[r2SCAN+rVV10] In2Si2O7 in Fd-3m, Cd substituting for Si, 1 in 8: net spin moment of the cell = 2 μB, largest spin moment on one atom = 0.217 μB